Calculated properties

Within DFT (r2SCAN), GaZnZr (P63/mmc) is found to have a plasma frequency ωp of 3.98 eV, an rms electron group velocity at EF of 5.33 ×10⁵ m/s, a product of resistivity and mean free path of 17.6 ×10⁻¹⁶ Ω m², a minimum unscreened plasma frequency of 2.99 eV, a Drude plasma energy (maximum over directions) of 5.45 eV and a resistivity scaling figure of merit ρλ for the best axis of 10.3 ×10⁻¹⁶ Ω m².
Within DFT (r2SCAN), Ca2La6CoRu (Fm-3m) is found to have a plasma frequency ωp of 2.48 eV, an rms electron group velocity at EF of 2.82 ×10⁵ m/s, a product of resistivity and mean free path of 26.2 ×10⁻¹⁶ Ω m² and a transport spin polarisation of -13 %.
Sc4Rh2PdZn (R-3m) was studied in DFT (r2SCAN), where its plasma frequency ωp equals 4.96 eV, its rms electron group velocity at EF equals 5.48 ×10⁵ m/s, its product of resistivity and mean free path equals 11.5 ×10⁻¹⁶ Ω m², its minimum unscreened plasma frequency equals 4.78 eV, its Drude plasma energy (maximum over directions) equals 5.04 eV and its resistivity scaling figure of merit ρλ for the best axis equals 11.3 ×10⁻¹⁶ Ω m².
Within DFT (r2SCAN), GaLi2Rb3F9 (P-3m1) is found to have a plasma frequency ωp of 0.76 eV, an rms electron group velocity at EF of 1.09 ×10⁵ m/s, a product of resistivity and mean free path of 108 ×10⁻¹⁶ Ω m², a minimum unscreened plasma frequency of 0.03 eV, a Drude plasma energy (maximum over directions) of 0.93 eV and a resistivity scaling figure of merit ρλ for the best axis of 72.4 ×10⁻¹⁶ Ω m².
Within r2SCAN+U, NaAc2MnO6 (P21/c) is found to have a plasma frequency ωp of 0.68 eV, an rms electron group velocity at EF of 0.62 ×10⁵ m/s, a product of resistivity and mean free path of 71.9 ×10⁻¹⁶ Ω m², a minimum unscreened plasma frequency of 0.61 eV, a Drude plasma energy (maximum over directions) of 0.77 eV and a resistivity scaling figure of merit ρλ for the best axis of 60.5 ×10⁻¹⁶ Ω m².
Within DFT (r2SCAN), Zr4TiZn (Cmmm) is found to have a plasma frequency ωp of 3.20 eV, an rms electron group velocity at EF of 3.12 ×10⁵ m/s, a product of resistivity and mean free path of 16.0 ×10⁻¹⁶ Ω m², a minimum unscreened plasma frequency of 3.13 eV, a Drude plasma energy (maximum over directions) of 3.28 eV and a resistivity scaling figure of merit ρλ for the best axis of 14.9 ×10⁻¹⁶ Ω m².
Within DFT (r2SCAN), Ni7Mg3As4 (C2/m) is found to have a plasma frequency ωp of 2.95 eV, an rms electron group velocity at EF of 2.89 ×10⁵ m/s, a product of resistivity and mean free path of 18.2 ×10⁻¹⁶ Ω m², a minimum unscreened plasma frequency of 2.32 eV, a Drude plasma energy (maximum over directions) of 3.44 eV and a resistivity scaling figure of merit ρλ for the best axis of 13.0 ×10⁻¹⁶ Ω m².
Os2AgF12 (P-1) was studied in r2SCAN+rVV10, where its plasma frequency ωp equals 0.33 eV, its rms electron group velocity at EF equals 0.49 ×10⁵ m/s, its product of resistivity and mean free path equals 235 ×10⁻¹⁶ Ω m², its minimum unscreened plasma frequency equals 0.24 eV, its Drude plasma energy (maximum over directions) equals 0.39 eV and its resistivity scaling figure of merit ρλ for the best axis equals 176 ×10⁻¹⁶ Ω m².